First-principles data

Compound; Space group; Functional; net magnetization [μ_B/atom]
cubic CsCoCrCl6; F-43m; r2SCAN+U; 0.67
hexagonal Li2CdGe; P63/mmc; r2SCAN meta-GGA; 0.00
triclinic TiNbI5; P-1; r2SCAN+D4; 0.00
monoclinic Na2PtO3; C2/m; r2SCAN meta-GGA; 0.00